First-principles data

* (001) Zr₃Sn surface [Cmcm, no. 63], 10.3 Å film: DFT-HSE06 calculated bandgap energy 0.0 eV; vs observed: bulk Zr3Sn (A15, Pm-3n): band gap = 0 eV (a metal, no gap)